- C2/m CuAl(11-2) on R-3m RbLaS2(10-14): r²SCAN+rVV10 (remark: this method failed a lab check: work of separation) work of separation W_sep 0.914 J/m²